DFT results

Within HSE06+SOC, CrB-type niobium monoboride (space group Cmcm, no. 63) is found to have a undoped Seebeck coefficient (a, 300 K) of -9 μV/K, a undoped Seebeck coefficient (a, 600 K) of -17 μV/K, a undoped Seebeck coefficient (a, 900 K) of -24 μV/K, a undoped Seebeck coefficient (b, 300 K) of -14 μV/K, a undoped Seebeck coefficient (b, 600 K) of -27 μV/K and a undoped Seebeck coefficient (b, 900 K) of -37 μV/K.
Within HSE06+SOC, ZrTe5 (zirconium pentatelluride) (space group Cmcm, no. 63) is found to have a undoped Seebeck coefficient (c, 300 K) of -128 μV/K, a undoped Seebeck coefficient (c, 600 K) of -109 μV/K and a undoped Seebeck coefficient (c, 900 K) of -93 μV/K.